Computed values

| compound | space group | theory | result |
|---|---|---|---|
| orthorhombic AsBa2GaGe | Pmmn | r2SCAN+rVV10 | formation energy -0.91 eV/atom |
| Y2Rh3PtSi4 | P-4m2 | r2SCAN | reflectance (450 nm) 42 %; reflectance (550 nm) 48 %; reflectance (633 nm) 53 %; reflectance (650 nm) 54 % |
| MgPd4Cu3 | P4/mmm | r2SCAN | mean Bader charge (Mg) 1.60 e; mean Bader charge (Pd) -0.54 e; mean Bader charge (Cu) 0.18 e |
| hexagonal CaNaSb | P-62m | r2SCAN+rVV10 | calculated band gap 1.31 eV |